Computed values

crystal; space group; functional; result
NaNiO; I4/mmm; r2SCAN; "maximum spin polarization of the current over all directions 0.0 %; largest altermagnetic splitting between spin-up and spin-down bands 0.00 eV; average AM spin splitting 0.000 eV; altermagnetic (AM) stabilisation energy ΔE = min(E_non-AM) − min(EAM) -136.0 meV per magnetic atom"
PdF₃; P4₂nm; r2SCAN; "maximum spin polarization of the current over all directions 0.0 %; largest altermagnetic splitting between spin-up and spin-down bands 0.00 eV; average AM spin splitting 0.000 eV; altermagnetic (AM) stabilisation energy ΔE = min(E_non-AM) − min(EAM) -16.9 meV per magnetic atom"
ε-TiO; -; r2SCAN+U; "maximum spin polarization of the current over all directions 0.0 %; largest altermagnetic splitting between spin-up and spin-down bands 0.00 eV; average AM spin splitting 0.000 eV"
MnO(OH); Pmn2₁; r2SCAN+U; "maximum spin polarization of the current over all directions 0.0 %; largest altermagnetic splitting between spin-up and spin-down bands 0.00 eV; average AM spin splitting 0.000 eV; altermagnetic (AM) stabilisation energy ΔE = min(E_non-AM) − min(EAM) -30.6 meV per magnetic atom"
Sm₄Fe₃PdO₁₂; P1̄; r2SCAN; "maximum spin polarization of the current over all directions 0.0 %; largest altermagnetic splitting between spin-up and spin-down bands 0.00 eV; average AM spin splitting 0.000 eV"
K₃CrO₄; I4̄2m; r2SCAN+U; "maximum spin polarization of the current over all directions 0.0 %; largest altermagnetic splitting between spin-up and spin-down bands 0.00 eV; average AM spin splitting 0.000 eV"
MnSe2; Pnnm; r2SCAN; "maximum spin polarization of the current over all directions 39 %; largest altermagnetic splitting between spin-up and spin-down bands 0.34 eV; average AM spin splitting 0.071 eV; altermagnetic (AM) stabilisation energy ΔE = min(E_non-AM) − min(EAM) 27.5 meV per magnetic atom"
CsMnP; P4/nmm; r2SCAN+rVV10; "maximum spin polarization of the current over all directions 0.0 %; largest altermagnetic splitting between spin-up and spin-down bands 0.00 eV; average AM spin splitting 0.000 eV"
TiVBr₆; P4₂/m; r2SCAN+U+rVV10; "maximum spin polarization of the current over all directions 0.0 %; largest altermagnetic splitting between spin-up and spin-down bands 0.00 eV; average AM spin splitting 0.000 eV; altermagnetic (AM) stabilisation energy ΔE = min(E_non-AM) − min(EAM) -13.2 meV per magnetic atom"
Ni₂SiO₄ olivine; -; r2SCAN+U; "maximum spin polarization of the current over all directions 0.0 %; largest altermagnetic splitting between spin-up and spin-down bands 0.00 eV; average AM spin splitting 0.000 eV; altermagnetic (AM) stabilisation energy ΔE = min(E_non-AM) − min(EAM) -0.1 meV per magnetic atom"
BaCrRuH7; P42/mmc; r2SCAN; "maximum spin polarization of the current over all directions 0.0 %; largest altermagnetic splitting between spin-up and spin-down bands 0.00 eV; average AM spin splitting 0.000 eV; altermagnetic (AM) stabilisation energy ΔE = min(E_non-AM) − min(EAM) -29.8 meV per magnetic atom"
CoO; P4₂/mnm; r2SCAN+U; "maximum spin polarization of the current over all directions 0.0 %; largest altermagnetic splitting between spin-up and spin-down bands 0.00 eV; average AM spin splitting 0.000 eV; altermagnetic (AM) stabilisation energy ΔE = min(E_non-AM) − min(EAM) -17.3 meV per magnetic atom"
dwornikite (NiSO₄·H₂O); -; r2SCAN+U; "maximum spin polarization of the current over all directions 0.0 %; largest altermagnetic splitting between spin-up and spin-down bands 0.00 eV; average AM spin splitting 0.000 eV; altermagnetic (AM) stabilisation energy ΔE = min(E_non-AM) − min(EAM) -0.3 meV per magnetic atom"
MnP-type FeS; Pnma; r2SCAN; "maximum spin polarization of the current over all directions 70 %; largest altermagnetic splitting between spin-up and spin-down bands 0.58 eV; average AM spin splitting 0.073 eV; altermagnetic (AM) stabilisation energy ΔE = min(E_non-AM) − min(EAM) 46.6 meV per magnetic atom"
V₂O₃; C2/c; r2SCAN+U; "maximum spin polarization of the current over all directions 0.0 %; largest altermagnetic splitting between spin-up and spin-down bands 0.00 eV; average AM spin splitting 0.000 eV; altermagnetic (AM) stabilisation energy ΔE = min(E_non-AM) − min(EAM) -16.6 meV per magnetic atom"
CaNiPd₃O₈; R3̄m; r2SCAN+U; "maximum spin polarization of the current over all directions 0.0 %; largest altermagnetic splitting between spin-up and spin-down bands 0.00 eV; average AM spin splitting 0.000 eV"
Na3VCl6; P21/c; r2SCAN+U; "maximum spin polarization of the current over all directions 0.0 %; largest altermagnetic splitting between spin-up and spin-down bands 0.00 eV; average AM spin splitting 0.000 eV; altermagnetic (AM) stabilisation energy ΔE = min(E_non-AM) − min(EAM) -0.5 meV per magnetic atom"
TiOF; Pna2₁; r2SCAN+U; "maximum spin polarization of the current over all directions 0.0 %; largest altermagnetic splitting between spin-up and spin-down bands 0.00 eV; average AM spin splitting 0.000 eV; altermagnetic (AM) stabilisation energy ΔE = min(E_non-AM) − min(EAM) -1.0 meV per magnetic atom"
MnSb2; I212121; r2SCAN+rVV10; "maximum spin polarization of the current over all directions 0.0 %; largest altermagnetic splitting between spin-up and spin-down bands 0.00 eV; average AM spin splitting 0.000 eV; altermagnetic (AM) stabilisation energy ΔE = min(E_non-AM) − min(EAM) -6.6 meV per magnetic atom"
LiCrCl₂F; Pmmm; r2SCAN+U; "maximum spin polarization of the current over all directions 0.0 %; largest altermagnetic splitting between spin-up and spin-down bands 0.00 eV; average AM spin splitting 0.000 eV"
KIrF₅; C2/c; r2SCAN; "maximum spin polarization of the current over all directions 0.0 %; largest altermagnetic splitting between spin-up and spin-down bands 0.00 eV; average AM spin splitting 0.000 eV; altermagnetic (AM) stabilisation energy ΔE = min(E_non-AM) − min(EAM) -0.6 meV per magnetic atom"
Fe2UO6; P42/mnm; r2SCAN+U; "maximum spin polarization of the current over all directions 0.0 %; largest altermagnetic splitting between spin-up and spin-down bands 0.00 eV; average AM spin splitting 0.000 eV; altermagnetic (AM) stabilisation energy ΔE = min(E_non-AM) − min(EAM) -11.0 meV per magnetic atom"
CsNbI₃; P6₃/mmc; r2SCAN+rVV10; "maximum spin polarization of the current over all directions 0.0 %; largest altermagnetic splitting between spin-up and spin-down bands 0.00 eV; average AM spin splitting 0.000 eV; altermagnetic (AM) stabilisation energy ΔE = min(E_non-AM) − min(EAM) -20.9 meV per magnetic atom"
CsScCl₃; P6₃/mmc; r2SCAN; "maximum spin polarization of the current over all directions 0.0 %; largest altermagnetic splitting between spin-up and spin-down bands 0.00 eV; average AM spin splitting 0.000 eV; altermagnetic (AM) stabilisation energy ΔE = min(E_non-AM) − min(EAM) -0.2 meV per magnetic atom"